DFT results

Calculations on an m-ZrO2 (001) slab in vacuum (P21/c, 6 cation layers) (2×1 cell, bare faces, 2 indium in place of zirconium and 1 oxygen vacancy per 54 Å² cell, dopants in the first cation layer from the surface) with LDA on r2SCAN+rVV10 geometries (remark: the same calculation in r2SCAN+rVV10 missed its lab check; the doped film is only metastable with the dopants in the middle) yield a segregation energy per In atom from the film center, negative if favored of -0.796 eV per In.
Calculations on a Ga atom (neighbours O at 1.85, 1.85 and 1.89 Å; nearest metal Ga at 2.82 Å; 1.41 Å from the defect) with the most spin in its sphere at an O vacancy with one H 2.9 Å away (charge 0; as H on metal; the missing O was bonded to 3 Ga; the metals nearest to the vacant site are Ga at 1.4 Å, Ga at 1.8 Å, Ga at 2.6 Å, Ga at 3.4 Å and Ga at 3.5 Å) in Ga2O3 in the amorphous state with LAK on r2SCAN geometries (remark: a learned potential made the glass; this form is never the stable one in HSE06) yield a l = 0 component of the spin population in the atom's PAW augmentation sphere of 0.113 electrons, an on-site p spin magnetisation within the PAW radius of 0.107 electrons and a d contribution to the atomic spin moment inside the PAW sphere of 0.007 electrons.
Calculations on the elementary step cyclo[C(CH3)(SiH)CHCHCHCH]* → (MeCp)* + SiH* on Si-terminated (210) HfSi in the b < c < a axis convention with harmonic transition-state theory on r2SCAN+rVV10//rev-vdW-DF2 (remark: the same calculation in rev-vdW-DF2 missed its lab check on barriers) yield a log10(k_f/s⁻¹) at 200 °C of 6.5, a log10(k_f/s⁻¹) at 300 °C of 7.7, a log10(k_f/s⁻¹) at 400 °C of 8.5 and a log10 of the reverse rate constant in s⁻¹ at 300 °C, per site at unit coverages of 3.4.
With rev-vdW-DF2, we obtain for an ordered monolayer of the thiol C12H26S (R-SH → RS* + ½ H2, R = dodecyl) on unmodified TiC (100) surface (4.29 molecules per square nanometre, with 2 in the computational cell) (remark: this kind of calculation missed its lab check; such changes were mostly too negative) a coating-induced work function change of -0.82 eV.
With transition-state theory on HSE06-D3(BJ)//r2SCAN+rVV10, we obtain for the reaction N-H* + AlH3(NMe3) → N-AlH2(NMe3)* + H2 (first ligand exchange) on (0001)-oriented beta-Si3N4 with surface concentrations of 6.0 NH2/nm2 and 6.0 NH/nm2 (1.50 nm² surface cell) (remark: r2SCAN+rVV10 missed its lab check on barriers) a log10 surface reaction rate constant (s⁻¹, from the adsorbed state, 100 °C) of -0.7, a log10 surface reaction rate constant (s⁻¹, from the adsorbed state, 200 °C) of 2.2, a log10 surface reaction rate constant (s⁻¹, from the adsorbed state, 300 °C) of 4.0 and a log10 surface reaction rate constant (s⁻¹, from the adsorbed state, 400 °C) of 5.4.
Calculations on ligand substitution in aqueous medium ([Hf(OH)4(H2O)2] + C6H6O3 ⇄ [Hf(C6H5O3)(OH)3(H2O)] + 2 H2O) (ligand, in any protonation state: maltolate) with ωB97M-V/C-PCM//B3LYP-D4 with no outer waters (remark: not checked against measurements, and ωB97M-V/SMD's mean absolute error on binding constants is 9.3 log units) yield a decimal logarithm of the equilibrium constant K at 25 °C of 9.3.
With PBEsol on HSE06 geometries, we obtain for Be on C's site in C (Fd-3m) (charge -1, spin 1/2, about C3v symmetry, nucleus: Be with 4 C at 1.63 to 1.79 Å, part of the defect, 1.79 Å from the atom with the most spin) an isotropic part of the beryllium-9 hyperfine coupling tensor of -3.09 MHz, an axial component b of the beryllium-9 hyperfine tensor (A∥ = A_iso + 2b) of -3.13 MHz, a beryllium-9 nuclear quadrupole coupling constant (NQCC) of 1.77 MHz and a Voronoi atomic spin population ρ of 0.106 electrons.
Calculations on an O atom (of a hydroxyl; neighbours Ga at 1.98 Å (which has 4 O), Zn at 2.05 Å (4 O), In at 2.23 Å (6 O); H at 1.023 Å; 1.02 Å from the defect) at interstitial H (charge +1; as a hydroxyl; nearest metals Zn at 2.4 Å, Ga at 2.5 Å, In at 2.6 Å, In at 2.8 Å and In at 2.9 Å) in amorphous indium gallium zinc oxide with an atomic ratio of In:Ga:Zn = 4:1:1 with HSE06 on r2SCAN geometries (remark: such values missed their lab check; a learned potential made the glass) yield a C_Q (e²qQ/h) of ¹⁷O of -3.08 MHz and a η_Q of 0.39.
Calculations on the etch step CF4(g) → CF2 (on 1 Al) + 2 F (each on 1 Al) (CF4 breaking its C-F bond) on clean (111) surface of aluminum (surface unit cell of 1.10 nm²) with RPBE//r2SCAN+rVV10 (remark: not checked against measurements) yield a binding energy of the reactant on the surface before reaction (negative if bound) of 0.07 eV and a ΔE_rxn (separated reactants → product) of -1.33 eV.
Calculations on the gas-phase proton-transfer reaction BI(CH3)2 + HI → BI2CH3 + CH4 with ωB97M-V//ωB97X-D3(BJ) yield an enthalpy change from reactants to products at 298 K of -44.9 kJ/mol, a ΔG_rxn (100 °C, 1 bar) of -42.0 kJ/mol, a ΔG_rxn (200 °C, 1 bar) of -41.1 kJ/mol, a ΔG_rxn (300 °C, 1 bar) of -40.0 kJ/mol and a ΔG_rxn (400 °C, 1 bar) of -38.7 kJ/mol.
Calculations on W on Hf's site next to Y on Zr's site in HfZrO4 (Pc) (polar orthorhombic phase, Hf and Zr in alternate (001) planes, charge -1, spin 1, about C1 symmetry, nucleus: O with 1 W at 2.05 Å, 1 Hf at 2.14 Å and 1 Zr at 2.16 Å, 2.05 Å from the atom with the most spin) with HSE06 yield a smallest-magnitude principal value of the ¹⁷O hyperfine tensor of -1.16 MHz, a ¹⁷O principal hyperfine coupling constant (middle by magnitude) of 1.20 MHz, a largest-magnitude principal value of the ¹⁷O hyperfine tensor of 6.89 MHz and a core correction A_1c to the ¹⁷O Fermi-contact hyperfine coupling of 1.65 MHz.
With r2SCAN on r2SCAN+rVV10 geometries, we obtain for HfS2 (P-3m1) with P on 1.04% of the S sites (3.1×10²⁰ cm⁻³) (bulk layered crystal, periodic array of neutral dopants, at the undoped r2SCAN+rVV10 lattice, no spin-orbit coupling) (remark: not checked against measurements; one dopant per cell can't show mixed charge states) a number of free charge carriers in the host bands per impurity atom of 0.00.